| Compound | Space group | Functional | Result |
|---|---|---|---|
| Ba5MgIn2 | I4/mcm | r²SCAN | partial DOS of Ba 5d states at EF per eV and Ba atom 0.69; partial DOS of In 5s states at EF per eV and In atom 0.019; partial DOS of In 5p states at EF per eV and In atom 0.95 |
| ScPd4Ga3 | R-3m | r²SCAN | partial DOS of Sc 3d states at EF per eV and Sc atom 0.58; partial DOS of Pd 4d states at EF per eV and Pd atom 0.22; partial DOS of Ga 4s states at EF per eV and Ga atom 0.083; partial DOS of Ga 4p states at EF per eV and Ga atom 0.34 |
| Rh2IrAu | P4/mmm, #123 | r²SCAN | partial DOS of Rh 4d states at EF per eV and Rh atom 0.91; partial DOS of Ir 5d states at EF per eV and Ir atom 1.06; partial DOS of Au 5d states at EF per eV and Au atom 0.21 |
| Y2MnCo3 | P63/mmc, #194 | r²SCAN | partial DOS of Y 4d states at EF per eV and Y atom 0.47; partial DOS of Mn 3d states at EF per eV and Mn atom 0.64; partial DOS of Co 3d states at EF per eV and Co atom 0.68 |
| ScCoSn | P4/nmm, #129 | r²SCAN | partial DOS of Sc 3d states at EF per eV and Sc atom 0.54; partial DOS of Co 3d states at EF per eV and Co atom 0.57; partial DOS of Sn 5s states at EF per eV and Sn atom 0.009; partial DOS of Sn 5p states at EF per eV and Sn atom 0.32 |
| Nb3V5 | Cmmm, #65 | r²SCAN | partial DOS of Nb 4d states at EF per eV and Nb atom 0.91; partial DOS of V 3d states at EF per eV and V atom 1.13 |
| SrPdGa2 | R-3m | r²SCAN | partial DOS of Sr 4d states at EF per eV and Sr atom 0.54; partial DOS of Pd 4d states at EF per eV and Pd atom 0.31; partial DOS of Ga 4s states at EF per eV and Ga atom 0.051; partial DOS of Ga 4p states at EF per eV and Ga atom 0.56 |
| FeRh3 | Cmmm, #65 | r²SCAN | partial DOS of Fe 3d states at EF per eV and Fe atom 0.66; partial DOS of Rh 4d states at EF per eV and Rh atom 0.91 |
| Nb4VSi3 | I4/mcm, #140 | r²SCAN | partial DOS of Nb 4d states at EF per eV and Nb atom 0.52; partial DOS of V 3d states at EF per eV and V atom 0.68; partial DOS of Si 3p states at EF per eV and Si atom 0.092 |
| UN | R-3m | r²SCAN | partial DOS of U 6d states at EF per eV and U atom 0.21; partial DOS of U 5f states at EF per eV and U atom 0.96; partial DOS of N 2p states at EF per eV and N atom 0.024 |
| V2CrB2 | P4/mbm | r²SCAN | partial DOS of V 3d states at EF per eV and V atom 0.38; partial DOS of Cr 3d states at EF per eV and Cr atom 0.45; partial DOS of B 2p states at EF per eV and B atom 0.057 |
| YMg6Zn2 | P4/mmm, #123 | r²SCAN | partial DOS of Y 4d states at EF per eV and Y atom 1.67; partial DOS of Zn 3d states at EF per eV and Zn atom 0.009 |
| MgIrPdGa | F-43m, #216 | r²SCAN | partial DOS of Ir 5d states at EF per eV and Ir atom 0.49; partial DOS of Pd 4d states at EF per eV and Pd atom 0.33; partial DOS of Ga 4s states at EF per eV and Ga atom 0.043; partial DOS of Ga 4p states at EF per eV and Ga atom 0.29 |
| BaCu6Ge2 | P4/mmm, #123 | r²SCAN | partial DOS of Ba 5d states at EF per eV and Ba atom 0.36; partial DOS of Cu 3d states at EF per eV and Cu atom 0.13; partial DOS of Ge 4s states at EF per eV and Ge atom 0.038; partial DOS of Ge 4p states at EF per eV and Ge atom 0.66 |
| ZrCoIrSn | F-43m, #216 | r²SCAN | partial DOS of Zr 4d states at EF per eV and Zr atom 0.051; partial DOS of Co 3d states at EF per eV and Co atom 0.014; partial DOS of Ir 5d states at EF per eV and Ir atom 0.044; partial DOS of Sn 5s states at EF per eV and Sn atom 0.001; partial DOS of Sn 5p states at EF per eV and Sn atom 0.013 |
| FeNiPt2 | I4/mmm, #139 | r²SCAN | partial DOS of Fe 3d states at EF per eV and Fe atom 0.54; partial DOS of Ni 3d states at EF per eV and Ni atom 1.69; partial DOS of Pt 5d states at EF per eV and Pt atom 0.40 |
| Ba2Rh3PdBi4 | P-4m2, #115 | r2SCAN+rVV10 | partial DOS of Ba 5d states at EF per eV and Ba atom 0.49; partial DOS of Rh 4d states at EF per eV and Rh atom 0.78; partial DOS of Pd 4d states at EF per eV and Pd atom 0.34; partial DOS of Bi 6s states at EF per eV and Bi atom 0.048; partial DOS of Bi 6p states at EF per eV and Bi atom 0.52 |
| Y8CuSe4S3 | R-3m | r²SCAN | partial DOS of Y 4d states at EF per eV and Y atom 0.91; partial DOS of Cu 3d states at EF per eV and Cu atom 0.11; partial DOS of Se 4p states at EF per eV and Se atom 0.12; partial DOS of S 3p states at EF per eV and S atom 0.066 |
| Hf2Ni2Cu | Immm, #71 | r²SCAN | partial DOS of Hf 5d states at EF per eV and Hf atom 1.00; partial DOS of Ni 3d states at EF per eV and Ni atom 0.33; partial DOS of Cu 3d states at EF per eV and Cu atom 0.12 |
| La2MgAg | P4/mmm, #123 | r²SCAN | partial DOS of La 5d states at EF per eV and La atom 1.37; partial DOS of La 4f states at EF per eV and La atom 0.099; partial DOS of Ag 4d states at EF per eV and Ag atom 0.086 |
| La2Pd3PtAl4 | P-4m2 | r²SCAN | partial DOS of La 5d states at EF per eV and La atom 1.08; partial DOS of La 4f states at EF per eV and La atom 0.10; partial DOS of Pd 4d states at EF per eV and Pd atom 0.23; partial DOS of Pt 5d states at EF per eV and Pt atom 0.35; partial DOS of Al 3p states at EF per eV and Al atom 0.76 |
| Ca4PdN | C2/c, #15 | r²SCAN | partial DOS of Ca 3d states at EF per eV and Ca atom 0.30; partial DOS of Pd 4d states at EF per eV and Pd atom 0.054; partial DOS of N 2p states at EF per eV and N atom 0.14 |
| Sr5PtIn2 | Pbam, #55 | r²SCAN | partial DOS of Sr 4d states at EF per eV and Sr atom 0.37; partial DOS of Pt 5d states at EF per eV and Pt atom 0.030; partial DOS of In 5s states at EF per eV and In atom 0.020; partial DOS of In 5p states at EF per eV and In atom 0.88 |
| Cu3Mn3S8 | R-3m, #166 | r²SCAN | partial DOS of Cu 3d states at EF per eV and Cu atom 0.29; partial DOS of Mn 3d states at EF per eV and Mn atom 0.32; partial DOS of S 3p states at EF per eV and S atom 0.31 |